Computed values

With ωB97X-D3(BJ), we obtain for gaseous SnCl(NMe2) (name: chloro(dimethylamido)tin) a stockholder (Hirshfeld) charge on Sn of 0.41 e, a stockholder (Hirshfeld) charge on Cl of -0.26 e and a sum of Hirshfeld atomic charges in the dimethylamido ligand of -0.15 e.
Calculations on gaseous SnMeBr2⁻ (singlet, anion of: dibromo(methyl)tin) with ωB97X-D3(BJ) yield a stockholder (Hirshfeld) charge on Sn of 0.08 e, a Hirshfeld charge on the CH₃ ligand of -0.28 e and a Hirshfeld charge on each Br atom of -0.40 e.
Calculations on gaseous SnCl2(NEt2)⁺ (singlet, in loosely held pieces, cation of: dichloro(diethylamido)tin) with ωB97X-D3(BJ) yield a stockholder (Hirshfeld) charge on Sn of 0.59 e and a Hirshfeld charge on each Cl atom of -0.23 e.
Calculations on gaseous SnCl2(NH3) (name: amminedichlorotin) with ωB97X-D3(BJ) yield a stockholder (Hirshfeld) charge on Sn of 0.35 e, a Hirshfeld charge on each Cl atom of -0.30 e and a Hirshfeld charge on the NH3 ligand of 0.25 e.
Calculations on gaseous Sn(SiMe3)Cl3 (name: trichloro(trimethylsilyl)tin) with ωB97X-D3(BJ) yield a stockholder (Hirshfeld) charge on Sn of 0.41 e, a Hirshfeld charge on the trimethylsilyl ligand of 0.22 e and a Hirshfeld charge on each Cl atom of -0.21 e.
Calculations on gaseous SnF4(CO)⁻ (doublet, in loosely held pieces, anion of: carbonyltetrafluorotin) with ωB97X-D3(BJ) yield a stockholder (Hirshfeld) charge on Sn of 0.49 e, an algebraically smallest Hirshfeld charge of an individual fluorine atom of -0.38 e, a maximum F partial atomic charge (Hirshfeld) of -0.35 e, a Hirshfeld spin on Sn of 0.61, a lowest Hirshfeld spin population among the fluorine atoms of 0.05 and a highest F Hirshfeld spin population of 0.15.
Calculations on gaseous SnBrI3 (name: bromotriiodotin) with ωB97X-D3(BJ) yield a stockholder (Hirshfeld) charge on Sn of 0.33 e, a stockholder (Hirshfeld) charge on Br of -0.14 e and a Hirshfeld charge on each I atom of -0.07 e.
Calculations on gaseous Sn(iPr)(NMe2)3⁻ (doublet, anion of: tris(dimethylamido)(isopropyl)tin) with ωB97X-D3(BJ) yield a stockholder (Hirshfeld) charge on Sn of 0.41 e, a net charge on the isopropyl ligand from Hirshfeld population analysis of -0.26 e, a lowest Hirshfeld group charge among the N(CH3)2 ligands of -0.39 e, a highest Hirshfeld charge on an NMe2 ligand of -0.37 e, a Hirshfeld spin on Sn of 0.43 and a Hirshfeld spin population on the isopropyl ligand of 0.06.
Calculations on gaseous SnMeI2⁺ (singlet, cation of: diiodo(methyl)tin) with ωB97X-D3(BJ) yield a stockholder (Hirshfeld) charge on Sn of 0.64 e, a Hirshfeld charge on the CH₃ ligand of 0.10 e and a Hirshfeld charge on each I atom of 0.13 e.
With ωB97X-D3(BJ), we obtain for gaseous SnH3(OSiMe3) (name: trihydrido(trimethylsiloxo)tin) a stockholder (Hirshfeld) charge on Sn of 0.51 e, a stockholder (Hirshfeld) charge on each H atom attached solely to the central Sn of -0.09 e and a Hirshfeld charge on the trimethylsiloxo ligand of -0.26 e.
Calculations on gaseous SnCl3(OSiMe3) (name: trichloro(trimethylsiloxo)tin) with ωB97X-D3(BJ) yield a stockholder (Hirshfeld) charge on Sn of 0.64 e, a Hirshfeld charge on each Cl atom of -0.15 e and a Hirshfeld charge on the trimethylsiloxo ligand of -0.19 e.
Calculations on gaseous SnCl2(NH2)2⁻ (doublet, anion of: diamidodichlorotin) with ωB97X-D3(BJ) yield a stockholder (Hirshfeld) charge on Sn of 0.34 e, a Hirshfeld charge on each Cl atom of -0.43 e, a partial charge carried by each NH₂ moiety in the Hirshfeld scheme of -0.24 e, a Hirshfeld spin on Sn of 0.54, a Hirshfeld N_α − N_β for each Cl atom of 0.12 and a sum of Hirshfeld atomic spin populations within each NH2 ligand of 0.11.